First-principles data

[DFT-r2SCAN] ZrIr₆Al₅ [Cmmm, no. 65]: cell volume per atom = 14.3 Å3/atom